## a-In–Ga–Zn–O with cation ratio In:Ga:Zn = 5:1:3, O atom (bonded to 1 In, 1 Ga and 2 Zn; 2.52 Å from the defect) at an O vacancy holding two H (charge +2; as one H on metal and a hydroxyl; the missing O was bonded to 3 In and 1 Ga; nearest metals Ga at 1.8 Å, In at 2.3 Å, In at 2.3 Å, In at 2.3 Å and In at 3.5 Å)
HSE06 on r²SCAN geometries results
remark: such values missed their lab check; a learned potential made the glass
NQCC C_Q for ¹⁷O: 3.24 MHz